HISS predicts that the oxygen vacancy complexed with nitrogen in the vicinity of the interface of amorphous Al2O3 with bixbyite-type In2O3(001) (2.4 Å into the bixbyite In2O3 from interface 1) (remark: one site in one model; shallow levels aren't counted; the passivant doesn't stay bonded at the defect; the defect moves or rebonds away from this site; includes a wider rearrangement of the stack; a more oxidized form may be more stable) has a most stable charge state for EF at the bixbyite In2O3 VBM of 5 e.